{"compound": "low-density non-crystalline InGaZnO4 (mass density 5.24 g/cm³)", "system": "O atom (bonded to 1 In and 2 Ga; 2.81 Å from the defect) at interstitial H (charge -1; as H on metal; nearest metals Ga at 1.6 Å, Zn at 3.1 Å, Zn at 3.2 Å, Ga at 3.2 Å and Zn at 3.3 Å)", "method": "r²SCAN", "remark": "not checked against measurements; a learned potential made the glass; usually not the lowest form at this charge; without the cell's charged background, about 0.2 eV higher per unit of positive charge; with the core hole its sign may differ", "ΔE_B(O 1s, initial state) with respect to the pristine-film O average [eV]": 0.01, "ΔE_B(O 1s, initial state) with respect to the same site in the defect-free cell [eV]": -0.16}